Computed values

- Au1 La1 Pt1 Sn2 in P21/m, #11: r2SCAN EFG Vzz (La) 4.03 ×10²¹ V/m², EFG asymmetry parameter η at the La site 0.04, unsigned quadrupole coupling constant (QCC) of La 20.1 MHz, highest nuclear quadrupole resonance frequency of lanthanum 4.30 MHz